Within HSE06, Ta3Tl (P4/mmm) (at 4.5 GPa) is found to have a density of states within about 0.2 eV of the Fermi level of 0.371 states/eV per atom and a mean Fermi velocity of 4.349 10⁵ m/s.
Na2TeBr4I2 (C2/m) was studied in PET-OMAD-S+D3(BJ) (machine-learned potential), where its lowest optical phonon at the zone centre (negative if imaginary) equals 24.91 cm⁻¹.
Pb3Bi2Se6 (R-3m) was studied in rVV10, where its electron effective mass equals 0.14 electron masses.
MgGa4P4S (R3m) was studied in PBEsol, where its lowest optical phonon at the zone centre (negative if imaginary) equals 45.18 cm⁻¹.
Within HSE06, ordered ScP0.8As0.2 (Immm) is found to have a calculated band gap of 0.00 eV.
O (Cmcm) (under an applied pressure of 3 GPa) was studied in DD-r2SCANH, where its calculated smallest direct gap equals 1.959 eV.
AgBS2 (I-42d) (-3% (001) biaxial strain, out-of-plane dimension fixed) was studied in M06-HF, where its calculated band gap equals 7.73 eV.
ScPtZn2 (Fm-3m) was studied in r2SCAN+SOC, where its density of states within about 0.2 eV of the Fermi level equals 0.326 states/eV per atom and its mean Fermi velocity equals 6.632 10⁵ m/s.